Calculated properties

Within DFT (PBEsol), ordered Cd0.5Zn0.5O [P-4m2, tetragonal] is found to have a lowest optical-branch frequency at the BZ center (negative for an imaginary mode) of 93.58 cm-1. Within DFT (PBE), Fe4MgCaO8 [R3m, rhombohedral] is found to have a mean atomic volume of 11.3 Å3/atom. Ti2NbHf3C6 [C2/m, monoclinic] was studied in DFT (PBE), where its lattice parameter a equals 16.61 Å, its cell length b equals 3.199 Å, its unit cell dimension c equals 5.533 Å, its mass per unit volume equals 9.539 g cm⁻³, its mean nearest-neighbor separation equals 2.239 Å and its β angle of the conventional unit cell equals 109.5 degrees. CdF2 [P4_2/mnm, tetragonal] was studied in DFT (PBE), where its lowest optical-branch frequency at the BZ center (negative for an imaginary mode) equals 45.15 cm-1, its mean electronic dielectric constant ε∞ equals 2.576, its n∞ (orientational average) equals 1.605 and its linear birefringence (e-ray index minus o-ray index) equals 0.044. Experimentally, CdF2 (Fm-3m) has a refractive index of 1.562 (at 589 nm). Experimentally, CdF2 (fluorite, Fm-3m) has an electronic permittivity of 2.4.